First-principles data

r²SCAN+D3(BJ) gives a neutral vacant phosphorus site in KPO₂F₂ (Pnma) (24 atoms/cell) a net μ_spin per cell of 3 μ_B and a largest on-site spin moment of 0.685 μ_B.
GGA-PBEsol gives neutral antisite rhodium on the calcium sublattice in calcium rhodium phosphide Ca₂Rh₃P (R3̄m) (24 atoms/cell) a density of states within about 0.4 eV of the Fermi energy of 0.695 states/eV per atom.
SevenNet-l3i5 (machine-learned potential) gives F substituting for O in Y2Sc6O (Fm-3m) (1 in 4) a ΔE_sub of 0.85 eV.
r²SCAN+SOC gives a neutral vacant sulfur site (site 1 of 7) in TaMo₃S₇Te (P3m1) (36-atom supercell, referenced to the pure elements) (remark: doubtful: it includes the strain energy of another functional's geometry) a ΔEf of 2.99 eV.
rVV10 predicts that a nanosheet of vanadium sulfide V₂S (P4/nmm) (N = 2 layers) has a cleaving energy of 0.64 J m⁻².
revTPSS predicts that Sn₃Ge₄C (R3m) has an enthalpy of formation of 0.33 eV per atom.
rev-vdW-DF2 predicts that CoAg (P3m1) has a net spin moment of 0.84 Bohr magnetons per atom.
GGA-PBEsol gives zinc substituting for silicon in copper silicide Cu₅Si (Cm) (1 out of 6) a density of states within about 0.4 eV of the Fermi energy of 0.293 states/eV per atom.